Simulation summary

m-hafnia, complex formed by Ba incorporated on the Hf sublattice and Ti incorporated on the Hf sublattice, charge -3, spin 1/2, about C1 symmetry, nucleus: O with 3 Hf at 2.00 to 2.18 Å, 2.96 Å from the atom with the most spin
functional: HSE06
net p spin on the atom (in its PAW sphere): 0.004 electrons

quartz (silicon dioxide) (space group P3₂21), Ir incorporated on the Si sublattice, charge -1, spin 1, about C2 symmetry, nucleus: O with 1 Si at 1.60 Å and 1 Ir at 1.95 Å, 1.95 Å from the atom with the most spin, mean of 2 alike
functional: HSE06
net p spin on the atom (in its PAW sphere): 0.088 electrons

monoclinic zirconium dioxide, complex formed by C incorporated on the O sublattice and N incorporated on the O sublattice, charge +2, spin 1/2, on the O site with 3 Zr at a mean 2.09 Å and the O site with 3 Zr at a mean 2.09 Å, about C1 symmetry, nucleus: O with 4 Zr at 2.12 to 2.37 Å, 3.53 Å from the atom with the most spin
functional: HSE06
net p spin on the atom (in its PAW sphere): 0.006 electrons

α-Al2O3 (space group R-3c), Cl on O's site next to Ge on Al's site, charge +1, spin 1/2, about C1 symmetry, nucleus: O with 3 Al at 1.83 to 1.97 Å and 1 Ge at 2.01 Å, 2.01 Å from the atom with the most spin
functional: HSE06
remark: this charge is never the stable one
net p spin on the atom (in its PAW sphere): 0.104 electrons

MgO (space group Fm-3m), vanadium (V, which isn't a vacancy) on Mg's site, charge +2, spin 1/2, about D4h symmetry, nucleus: O with 1 V at 1.90 Å and 5 Mg at 2.16 to 2.37 Å, 1.9 Å from the atom with the most spin, mean of 2 alike
functional: HSE06
net p spin on the atom (in its PAW sphere): -0.024 electrons

hexagonal lanthana, complex formed by N incorporated on the O sublattice and N incorporated on the O sublattice, charge -1, spin 1/2, on the O site with 6 La at a mean 2.73 Å and the O site with 4 La at a mean 2.39 Å, about Cs symmetry, nucleus: N with 6 La at 2.73 to 2.79 Å, 1 O at 3.07 Å and 1 N at 3.12 Å, part of the defect and with the most spin
functional: HSE06
remark: this charge is never the stable one
net p spin on the atom (in its PAW sphere): 0.512 electrons

HfZrO4 (space group Pc), W on Hf's site next to a vacancy of Hf, polar orthorhombic phase, Hf and Zr in alternate (001) planes, charge -1, spin 1/2, about C1 symmetry, nucleus: O with 2 Zr at 2.15 to 2.28 Å, 2 Hf at 2.17 to 2.25 Å and 1 O at 2.23 Å, 2.23 Å from the atom with the most spin
functional: HSE06
remark: this charge is never the stable one
net p spin on the atom (in its PAW sphere): 0.130 electrons

HfSiO4 (space group I41/amd), Si on Hf's site next to Si on Hf's site, charge +2, spin 1, about C1 symmetry, nucleus: O with 1 Si at 1.59 Å and 1 Hf at 2.08 Å, 3.07 Å from the atom with the most spin
functional: HSE06
net p spin on the atom (in its PAW sphere): 0.026 electrons

hexagonal boron nitride, complex formed by C incorporated on the N sublattice and O incorporated on the N sublattice, at the measured lattice, charge +1, spin 1/2, about Cs symmetry, nucleus: N with 3 B at 1.40 to 1.48 Å, 2.53 Å from the atom with the most spin
functional: HSE06
net p spin on the atom (in its PAW sphere): 0.033 electrons

gallium(III) nitride (GaN), complex formed by Cd incorporated on the Ga sublattice and Mn incorporated on the Ga sublattice, charge +1, spin 1, about Cs symmetry, nucleus: N with 1 Mn at 1.74 Å, 2 Ga at 2.01 Å and 1 Cd at 2.28 Å, 1.74 Å from the atom with the most spin
functional: HSE06
net p spin on the atom (in its PAW sphere): -0.058 electrons

cubic yttria, Ti incorporated on the Y sublattice, charge +2, spin 1/2, on the Y site with 6 O at a mean 2.28 Å, about C1 symmetry, nucleus: O with 1 Ti at 1.90 Å and 3 Y at 2.40 to 2.54 Å, 2.83 Å from the atom with the most spin
functional: HSE06
net p spin on the atom (in its PAW sphere): 0.045 electrons

β-gallium(III) oxide (space group C2/m), C incorporated on the O sublattice, charge -1, spin 1/2, on the O site with 3 Ga at a mean 1.87 Å, about Cs symmetry, nucleus: O with 3 Ga at 1.84 to 1.95 Å, 2.77 Å from the atom with the most spin
functional: HSE06
net p spin on the atom (in its PAW sphere): 0.031 electrons

aluminum nitride (AlN), complex formed by S incorporated on the N sublattice and a vacancy on the N sublattice, charge +1, spin 1/2, about C1 symmetry, nucleus: N with 4 Al at 1.87 to 1.89 Å, 3.27 Å from the atom with the most spin, mean of 2 alike
functional: HSE06
net p spin on the atom (in its PAW sphere): 0.026 electrons

zinc(II) oxide (ZnO), Rh incorporated on the Zn sublattice, charge +1, spin 1, about C3v symmetry, nucleus: O with 3 Zn at 1.97 to 2.01 Å and 1 Rh at 2.04 Å, 2.04 Å from the atom with the most spin, mean of 3 alike
functional: HSE06
net p spin on the atom (in its PAW sphere): 0.133 electrons

tetragonal germania, complex formed by N incorporated on the O sublattice and N incorporated on the O sublattice, charge +1, spin 1/2, about C1 symmetry, nucleus: O with 3 Ge at 1.85 to 1.93 Å, 2.43 Å from the atom with the most spin
functional: HSE06
remark: this charge is never the stable one
net p spin on the atom (in its PAW sphere): 0.018 electrons

rutile SnO2 (space group P42/mnm), Pd on Sn's site, charge -1, spin 1/2, about C2h symmetry, nucleus: O with 1 Pd at 2.03 Å and 2 Sn at 2.05 Å, 2.03 Å from the atom with the most spin, mean of 2 alike
functional: HSE06
net p spin on the atom (in its PAW sphere): 0.008 electrons